[HSE06] La3BiO7 in Cmcm: E_form = -2.8 eV atom⁻¹
[r2SCAN+rVV10] Ga2SbAs in Pna2_1, (210) face: surface energy γ = 0.7 J/m2
[r2SCAN, with independent particles] Zr6RuOs2 in I4/mmm, gap: HSE06, wavelength: 365, period: 100, width: 30, height: 150: Re(ñ) of the film at 365 nm = 3.04, thin-film extinction coefficient (k) at λ = 365 nm = 3.33
[r2SCAN+D4] PtTe in R-3m, (0001) surface: surface energy γ = 0.2 J/m2
[PBEsol] CaYNi2H6 in Fm-3m: modulus of elasticity in shear = 55 GPa, Young's modulus E = 144 GPa
[r2SCAN+DMFT at 600 K with a fixed double counting, paramagnetic, with an assumed rate for phonons] MnNi8 in I4/mmm, double counting: fixed, bands: r2scan, kelvin: 600 (remark: sensitive to the assumed scattering): Seebeck coefficient S at T = 600 K from dynamical mean-field theory = -9 uV/K
[HSE06 with spin-orbit coupling where it matters, at 300 K] LiTlS in R-3m: density of states effective mass of holes calculated with the HSE06 hybrid functional = 0.66 m0
[DD-r2SCANH with spin-orbit coupling] RbSrBiO3 in P2_13: calculated energy band gap = 6.2 eV
[r2SCAN] CaZnO2 in Cmc2_1: average volume per atom = 12 Å^3/atom
[r2SCAN] NaFeNb2O6 in P4_2/nmc, wavelength: 633, thickness: 10: CIELAB red–green component = -4, b* = -11, chroma C* = 12, planar-surface α_s = 72 %, visible light transmittance of a film 10 nm thick = 90 %, spectrally averaged (400–700 nm) volume-normalised absorption of a small nanosphere in water = 4.7 μm² per μm³
[r2SCAN+rVV10] CuGeAsTe in P2_1/c: magnetization M = 0.0 μB/atom
[B3LYP] Ti9Sn4O26 in C2/m: calculated energy band gap = 4.1 eV